First-principles data

Task: estimate the r2SCAN+rVV10 result for C$_{16}$H$_{21}$NO$_{2}$ [P2$_{1}$, No. 4].
Answer: electrons per atom (filled shells, N 2p) 3.6 and band centre from the valence band top (filled shells, N 2p) -3.96 eV